Calculated properties

Calculations on O-doped 4H-SiC (P6₃mc, 1.56% of Si sites substituted, 7.6×10²⁰ cm⁻³) (ordered neutral dopants, h site next to 4 C, undoped-host r2SCAN lattice, site symmetry Cs, no SOC) with LAK on r2SCAN geometries (remark: not checked against measurements; another form is close in energy, and other methods may prefer it) yield a computed first moment of the lowest majority-spin in-gap impurity band above the VBM of 0.06 eV, a computed low-energy edge of the first majority-channel impurity band in the forbidden gap, referenced to the valence band edge of -0.07 eV, a computed lowest majority-spin in-gap IB top above the VBM of 0.16 eV, an occupancy of the lowest majority-spin impurity band in the band gap of 100 %, an O-projected weight of the lowest spin-majority gap impurity band of 14 % and an O-neighbor share of the lowest majority-spin in-gap impurity band of 38 %.
With HSE06 on r2SCAN geometries, we obtain for InGaZnO4 (R3m) with Se on 11.1% of the Ga sites (1.4×10²¹ cm⁻³) (crystal with Ga and Zn in separate layers, periodic array of neutral dopants, at the undoped r2SCAN lattice, site symmetry m, no spin-orbit coupling) (remark: not checked against measurements; another form is close in energy, and other methods may prefer it) a computed first moment of the lowest majority-spin in-gap impurity band above the VBM of 0.21 eV, a computed low-energy edge of the first majority-channel impurity band in the forbidden gap, referenced to the valence band edge of 0.02 eV, a computed lowest majority-spin in-gap IB top above the VBM of 0.24 eV, an occupancy of the lowest majority-spin impurity band in the band gap of 100 %, a Se-projected weight of the lowest spin-majority gap impurity band of 14 % and a Se-neighbor share of the lowest majority-spin in-gap impurity band of 54 %.
With DFT (r2SCAN), we obtain for 4H-SiC (P63mc) doped with beryllium to 1.3×10²¹ cm⁻³ (2.78% of the carbon sites) (neutral dopants periodically arranged on quasi-cubic sites (4 Si neighbors, symmetry 3m), undoped lattice constants from r2SCAN, SOC omitted) (remark: not checked against measurements; another form is close in energy, and other methods may prefer it; the valence band edge is ill-defined) a computed first moment of the lowest majority-spin in-gap impurity band above the VBM of 0.14 eV, a computed low-energy edge of the first majority-channel impurity band in the forbidden gap, referenced to the valence band edge of -0.22 eV, a computed lowest majority-spin in-gap IB top above the VBM of 0.67 eV, an occupancy of the lowest majority-spin impurity band in the band gap of 100 %, a Be-projected weight of the lowest spin-majority gap impurity band of 24 % and a Be-neighbor share of the lowest majority-spin in-gap impurity band of 27 %.
With HSE06 on r2SCAN geometries, we obtain for Mo-doped MgZnO2 (Pmc2₁), 6.25% Mo_Mg, 1.3×10²¹ cm⁻³ (ordered alloy, periodic array of neutral dopants, at the undoped r2SCAN lattice, site symmetry 1, no spin-orbit coupling) (remark: not checked against measurements; another form is close in energy, and other methods may prefer it) a computed first moment of the lowest majority-spin in-gap impurity band above the VBM of 1.87 eV, a computed low-energy edge of the first majority-channel impurity band in the forbidden gap, referenced to the valence band edge of 1.78 eV, a computed lowest majority-spin in-gap IB top above the VBM of 1.96 eV, an occupancy of the lowest majority-spin impurity band in the band gap of 100 %, a Mo-projected weight of the lowest spin-majority gap impurity band of 75 % and a Mo-neighbor share of the lowest majority-spin in-gap impurity band of 18 %.
Calculations on P-4m2 InAlP2 with 6.8×10²⁰ C atoms/cm³ occupying 6.25% of the In positions (ordered alloy, periodic neutral dopants, undoped r2SCAN lattice parameters, site sym. m, w/o SOC) with TASK on r2SCAN geometries (remark: not checked against measurements; another form is close in energy, and other methods may prefer it) yield a computed first moment of the lowest majority-spin in-gap impurity band above the VBM of 0.49 eV, a computed low-energy edge of the first majority-channel impurity band in the forbidden gap, referenced to the valence band edge of 0.39 eV, a computed lowest majority-spin in-gap IB top above the VBM of 0.54 eV, an occupancy of the lowest majority-spin impurity band in the band gap of 100 %, a C-projected weight of the lowest spin-majority gap impurity band of 33 % and a C-neighbor share of the lowest majority-spin in-gap impurity band of 31 %.
Calculations on molybdenum-doped rutile GeO2 (P42/mnm), 4.17% Ge-site substitution, 1.5×10²¹ cm⁻³ (regularly spaced neutral dopants, constrained to the pristine r2SCAN cell, no SO coupling) with DFT (r2SCAN) (remark: not checked against measurements) yield a computed first moment of the lowest majority-spin in-gap impurity band above the VBM of 0.99 eV, a computed low-energy edge of the first majority-channel impurity band in the forbidden gap, referenced to the valence band edge of 0.98 eV, a computed lowest majority-spin in-gap IB top above the VBM of 1.00 eV, an occupancy of the lowest majority-spin impurity band in the band gap of 100 %, a Mo-projected weight of the lowest spin-majority gap impurity band of 79 % and a Mo-neighbor share of the lowest majority-spin in-gap impurity band of 7 %.
Calculations on MgZnO2 (Pmc21) with W on 12.5% of the Zn sites (2.6×10²¹ cm⁻³) (ordered alloy, periodic array of neutral dopants, at the undoped r2SCAN lattice, site symmetry m, no spin-orbit coupling) with LAK on r2SCAN geometries (remark: not checked against measurements; the host is distorted throughout the cell; another form is close in energy, and other methods may prefer it; the valence band edge is ill-defined) yield a computed first moment of the lowest majority-spin in-gap impurity band above the VBM of 1.68 eV, a computed low-energy edge of the first majority-channel impurity band in the forbidden gap, referenced to the valence band edge of 1.17 eV, a computed lowest majority-spin in-gap IB top above the VBM of 1.86 eV, an occupancy of the lowest majority-spin impurity band in the band gap of 100 %, a W-projected weight of the lowest spin-majority gap impurity band of 6 % and a W-neighbor share of the lowest majority-spin in-gap impurity band of 3 %.